Calculated properties

According to HSEsol, Ag2BeSnTe4 [I-4, no. 82] has a volume per atom of 29.2 Å^3/atom.

According to DFT-r2SCAN, Sr2BiIrO6 [C2/m] has a volume per atom of 14.3 Å^3/atom.

At the DFT-r2SCAN level, ZrVGe [I4/mmm, no. 139] shows a volume per atom of 17.1 Å^3/atom.

At the optB86b-vdW level, Bi2Sb2S3 [R-3m, no. 166] shows a volume per atom of 27.4 Å^3/atom.

According to DFT-r2SCAN, HfTaB2 [Amm2] has a volume per atom of 12.0 Å^3/atom.

At the DFT-r2SCAN level, AcNiGa3 [I4mm, no. 107] shows a volume per atom of 19.8 Å^3/atom.

According to r2SCAN+U, Gd3CuO6 [R-3, no. 148] has a volume per atom of 13.9 Å^3/atom.

According to DFT-r2SCAN, Fe5Ir [Cmmm, no. 65] has a volume per atom of 12.4 Å^3/atom.

According to DFT-r2SCAN, LaRuSi3 [I4mm, no. 107] has a volume per atom of 18.1 Å^3/atom.

At the DFT-r2SCAN level, GdNi4B [P6/mmm, no. 191] shows a volume per atom of 12.3 Å^3/atom.

At the DFT-r2SCAN level, Ti3VC4 [Pm-3m, no. 221] shows a volume per atom of 9.8 Å^3/atom.

According to DFT-r2SCAN, Pd4InSi [Pnma, no. 62] has a volume per atom of 15.7 Å^3/atom.